Computed values

| formula | symmetry | case | functional | remark | result |
|---|---|---|---|---|---|
| YAsS | No. 62 | - | r2SCAN | - | shear modulus (Hill average) 56.85 GPa; Young's modulus (Hill average) 140.1 GPa; Poisson's ratio (Hill average) 0.232; longitudinal speed of sound in a polycrystal 5.595 km/s; transverse speed of sound in a polycrystal 3.305 km/s; elastic Debye temperature 396.2 K |
| AgHBr2 | I4/mcm | - | SG4 | - | lowest optical phonon at the zone centre (negative if imaginary) -30.48 cm⁻¹; mean electronic relative permittivity 5.628; long-wavelength refractive index (mean over directions) 2.372 |
| GaAl2P3 | No. 9 | uniaxial strain ε = +1% along [100] | HSE06 | - | lattice constant a 6.764 Å; lattice constant b 11.56 Å; lattice constant c 6.702 Å; density 2.919 g/cm³; mean distance to the nearest neighbour 2.368 Å; shortest distance from Al to its first shell of neighbours 2.367 Å |
| ordered Cs0.5Rb0.5HCl2 | No. 97 | - | LDA | doubtful | hole mass (harmonic mean over directions) 1.506 m_e |
| Gd2MoO2 | I4/mmm | +1% uniaxial strain along [001] | PBEsol | - | density of states within about 0.2 eV of the Fermi level 0.756 states/eV per atom; spin polarisation near the Fermi level -76.95 %; largest spin moment on one atom 6.802 μB; energy relative to the unstrained cell 0.422 meV/atom; uniaxial stress, positive in tension 0.553 GPa |
| K2LiAs | Cmcm | - | WC | - | mean electron effective mass 0.15 electron masses |
| Nb2Ir5Mn | Amm2 | - | r2SCAN | - | net magnetic moment 0.4 μB per atom |
| Ti4Zr4CN | C2/m | - | PET-OMat-S (machine-learned potential) | - | volume 17 Å³ per atom |
| Si3Ge5 | R3m | +3% biaxial strain in the (0001) plane | r2SCAN | - | volume 23 Å³ per atom |
| ZnHgSb | No. 186 | using the ZnAuSb cell parameters | rMS-RPBEl | doubtful | density of states within about 0.2 eV of the Fermi level 0.315 states/eV per atom |
| BTe | No. 42 | - | r²SCAN+rVV10 | - | volume 21 Å³ per atom |
| PbCdF4 | No. 123 | - | r2SCAN | - | volume 15 Å³ per atom |
| ZrRuCoIn | F-43m | - | r2SCAN | - | lowest optical phonon at the zone centre (negative if imaginary) 190.7 cm⁻¹ |
| HfWN2 | No. 174 | -0.8% biaxial strain parallel to (10-10) | MS1 | - | computed band gap 0.0 eV |
| Ag8Ge | No. 139 | - | r2SCAN | - | density of states within about 0.2 eV of the Fermi level 0.234 states/eV per atom; shear modulus (Hill average) 27.19 GPa; Young's modulus (Hill average) 74.81 GPa; elastic constant C11 139.5 GPa; elastic constant C12 68.96 GPa; elastic constant C13 91.04 GPa |
| Fe3CoPt2 | No. 12 | - | EAM (force field) | without LO-TO splitting | highest zone-center phonon frequency 256 cm⁻¹ |
| TiNiCo2 | P4/mmm | - | PBEsol | - | lattice constant a 3.548 Å; lattice constant c 3.539 Å; density 8.364 g/cm³; mean distance to the nearest neighbour 2.506 Å |
| AgSbO2 | R-3m | - | PBEsol | without LO-TO splitting | highest zone-center phonon frequency 462 cm⁻¹ |
| Ti3TeSe | No. 63 | using the V3TeSe cell parameters | OFR2 | doubtful | density of states within about 0.2 eV of the Fermi level 0.537 states/eV per atom |
| Nb7Ge | No. 200 | - | r2SCAN | - | density of states within about 0.2 eV of the Fermi level 0.786 states/eV per atom; shear modulus (Hill average) 71.09 GPa; Young's modulus (Hill average) 188.2 GPa; elastic constant C11 272.9 GPa; elastic constant C12 130.3 GPa; elastic constant C44 70.94 GPa |
| CoNiCu9Al | No. 156 | - | PET-OMat-S (machine-learned potential) | - | lowest optical phonon at the zone centre (negative if imaginary) 65.74 cm⁻¹ |
| Mn2NiIn3 | No. 123 | - | MACE-MPA-0 (machine-learned potential) | - | shear modulus (Hill average) 34.21 GPa; Young's modulus (Hill average) 89.76 GPa; elastic constant C11 102.2 GPa; elastic constant C12 66.08 GPa; elastic constant C13 67.95 GPa; elastic constant C33 108.3 GPa |
| C5H3Br2N | No. 42 | - | optB88-vdW | - | volume 14 Å³ per atom |
| ordered Ge0.5Si0.5O2 | No. 20 | +0.5% biaxial strain parallel to (010) | HSE06@PBE | - | computed smallest direct gap 6.318 eV |